Simulation summary

compound, symmetry, case, functional, remark, result
MnNi₁₅, "Pm-3m, no. 221", -, r²SCAN, -, V/N 10.8 Å3/atom
C₂₄H₁₆, "P2₁, no. 4", at a pressure of 8 GPa, r²SCAN+D3(BJ), doubtful: the cell isn't fully relaxed, conduction-band effective mass 0.92 mₑ
HfScRu, "Pmmm, no. 47", "[010] axis strained by +1.5%, remaining dimensions unchanged", r²SCAN, -, average distance from each atom to its closest neighbor 2.827 Å; smallest first-neighbour distance of scandium 2.749 Å; longest Sc–X distance (X = first-shell neighbor) 3.262 Å
V₄CoNi₃Si₄, "Pmm2, no. 25", at a pressure of 4 GPa, r²SCAN, -, electronic DOS in a window of about ±0.4 eV centered on the Fermi energy 0.556 states/eV per atom